Computed values

Nb at the Σ3 (112)[1-10] symmetric tilt grain boundary of bcc Mo, 0.73 nm² per solute atom; DFT (r2SCAN) (remark: this method missed its lab check); segregation energy from a substitutional site in bulk Mo (negative if bound) (most stable site) 0.04 eV